First-principles data

PET-MAD-S 1.6 (machine-learned potential) predicts that LiRhTe2 (P-3m1) has an arithmetic mean of the Voigt and Reuss shear moduli of 29.35 GPa, an E_VRH of 74.43 GPa, a C11 of 117.9 GPa, a C12 of 45.81 GPa, a C13 of 34.58 GPa and a C33 of 55.49 GPa. PET-OMat-S (machine-learned potential) predicts that TiMoSiC3 (P3m1) has an arithmetic mean of the Voigt and Reuss shear moduli of 60.41 GPa, an E_VRH of 163.5 GPa, a C11 of 280.5 GPa, a C12 of 120.7 GPa, a C13 of 139.5 GPa and a C33 of 322.4 GPa. GGA-PBEsol gives KRbCa2AsSb (P4mm) an arithmetic mean of the Voigt and Reuss shear moduli of 9.88 GPa, an E_VRH of 25.64 GPa, a C11 of 43.23 GPa, a C12 of 4.43 GPa and a C13 of 15.28 GPa. PET-MAD-S 1.6+D3(BJ) (machine-learned potential) gives Cu2ZnSiS2Te2 (Fmm2) an arithmetic mean of the Voigt and Reuss shear moduli of 30.03 GPa, an E_VRH of 78.74 GPa, a Hill-averaged Poisson ratio of 0.311, a longitudinal acoustic velocity (polycrystalline average) of 4.596 km s⁻¹, a transverse wave speed cT in a polycrystalline solid of 2.407 km s⁻¹ and a Debye temperature from elastic constants of 287.7 K.